DFT results

Crystal & System & Theory & Remark & Result \\
\hline
gaseous Ta(NtBu)(NMe2)3 & name: (tert-butylimido)tris(dimethylamido)tantalum & ωB97M-V//ωB97X-D3(BJ) & not checked against measurements; the ion is at best metastable & AEA -0.32 eV; anion vertical electron detachment energy (VEDE) 0.70 eV \\
gaseous RuI(CO)3 & name: tricarbonyliodoruthenium & ωB97M-V//ωB97X-D3(BJ) & not checked against measurements; unsure, as CCSD(T) disagrees & AEA 2.64 eV \\
gaseous RhClBr2 & name: dibromochlororhodium & B2GP-PLYP-D3(BJ)//ωB97X-D3(BJ) & not checked against measurements; a ground state's spin is unsure & AEA 3.81 eV \\
gaseous Hf(NMe2)2 & name: bis(dimethylamido)hafnium & CCSD(T)//ωB97X-D3(BJ) & not checked against measurements; more diffuse functions might bind the anion more; the ion is at best metastable & AEA -0.06 eV; anion vertical electron detachment energy (VEDE) 0.07 eV \\
gaseous Cu(nacnac)(CO) & name: carbonyl(N,N'-dimethyl-2,4-pentanediiminato)copper & B2GP-PLYP-D3(BJ)//ωB97X-D3(BJ) & not checked against measurements; more diffuse functions might bind the anion more; the ion is at best metastable & AEA -0.50 eV; anion vertical electron detachment energy (VEDE) -0.24 eV \\
gaseous Ti(CF3)(OMe)2 & name: dimethoxo(trifluoromethyl)titanium & ωB97M-V//ωB97X-D3(BJ) & not checked against measurements; spin-contaminated & adiabatic electron affinity (AEA) for forming the rearranged anion 2.42 eV \\
gaseous Si2H6 & name: disilane & r²SCAN-D4//ωB97X-D3(BJ) & not checked against measurements; the ion is at best metastable & AEA -0.35 eV; anion vertical electron detachment energy (VEDE) 0.78 eV \\
gaseous Mg(O2CH)2 & name: bis(formato)magnesium & PBE0-D3(BJ)//ωB97X-D3(BJ) & not checked against measurements; the ion is at best metastable & AEA 0.18 eV; anion vertical electron detachment energy (VEDE) 1.10 eV \\
gaseous IrOBr3 & name: tribromooxoiridium & CCSD(T)//ωB97X-D3(BJ) & not checked against measurements; spin-contaminated & AEA 3.50 eV; anion vertical electron detachment energy (VEDE) 4.26 eV \\
gaseous W(N2) & name: (dinitrogen)tungsten & CCSD(T)//ωB97X-D3(BJ) & not checked against measurements; a ground state's spin is unsure & AEA 1.05 eV; anion vertical electron detachment energy (VEDE) 1.11 eV \\
gaseous LaMeCl & name: chloro(methyl)lanthanum & ωB97M-V//ωB97X-D3(BJ) & not checked against measurements & AEA 1.02 eV \\
gaseous MoMe2 & name: dimethylmolybdenum & r²SCAN-D4//ωB97X-D3(BJ) & not checked against measurements; a ground state's spin is unsure & AEA 0.36 eV \\
gaseous Hf(NH2)2 & name: diamidohafnium & PBE0-D3(BJ)//ωB97X-D3(BJ) & not checked against measurements; the spin-orbit correction may lower a closed shell slightly too much; more diffuse functions might bind the anion more & AEA 0.21 eV \\
gaseous Ga(Me-amd) & name: (N,N'-dimethylacetamidinato)gallium & CCSD(T)//ωB97X-D3(BJ) & not checked against measurements; the ion is at best metastable; a dipole-bound anion wouldn't show in this basis & adiabatic electron affinity (AEA) for forming the rearranged anion -0.21 eV \\
gaseous RuCpCl & name: chloro(cyclopentadienyl)ruthenium & B2GP-PLYP-D3(BJ)//ωB97X-D3(BJ) & not checked against measurements; a ground state's spin is unsure & AEA 0.74 eV; anion vertical electron detachment energy (VEDE) 0.89 eV \\
gaseous As & name: arsenic atom & ωB97M-V//ωB97X-D3(BJ) & not checked against measurements & AEA 0.80 eV \\
gaseous SiHMeCl2 & name: dichloro(methyl)silane & ωB97M-V//ωB97X-D3(BJ) & the ion is at best metastable & AEA 0.00 eV \\
gaseous SO2Cl & name: chlorodioxosulfur & PBE0-D3(BJ)//ωB97X-D3(BJ) & this method's mean absolute error is over its lab check's limit & AEA 3.96 eV \\
gaseous Hf(NMe2)4 & name: tetrakis(dimethylamido)hafnium (TDMAH) & ωB97M-V//ωB97X-D3(BJ) & not checked against measurements; the ion is at best metastable & AEA -0.72 eV; anion vertical electron detachment energy (VEDE) 0.38 eV \\
gaseous HfCl(OMe)3 & name: chlorotrimethoxohafnium & B2GP-PLYP-D3(BJ)//ωB97X-D3(BJ) & not checked against measurements; the ion is at best metastable; a dipole-bound anion wouldn't show in this basis & AEA -0.35 eV \\
gaseous Zr(NMe2) & name: (dimethylamido)zirconium & B2GP-PLYP-D3(BJ)//ωB97X-D3(BJ) & not checked against measurements; a ground state's spin is unsure; spin-contaminated & AEA 0.33 eV \\
gaseous CF3CH=CHF & name: (E)-1,3,3,3-tetrafluoropropene & ωB97M-V//ωB97X-D3(BJ) & the ion is at best metastable & AEA -0.36 eV \\
gaseous SbMe2(NHMe) & name: dimethyl(methylamido)antimony & ωB97M-V//ωB97X-D3(BJ) & not checked against measurements; the ion is at best metastable & AEA -0.71 eV; anion vertical electron detachment energy (VEDE) 0.58 eV \\
gaseous SeF3 & name: selenium trifluoride & B2GP-PLYP-D3(BJ)//ωB97X-D3(BJ) & - & AEA 3.17 eV \\